Calculated properties

## h-BN, N–C complex (N_B–C_B), at the measured lattice, charge 0, spin 1/2, about C1 symmetry, nucleus: B with 3 N at 1.46 to 1.48 Å, 2.5 Å from the atom with the most spin
r²SCAN on HSE06 geometries results
remark: in a test radical the isotropic part was over 25% off the all-electron value
¹¹B isotropic HFCC: 16.8 MHz
axial part b of the boron-11 hyperfine tensor (where A∥ = a + 2b): 3.52 MHz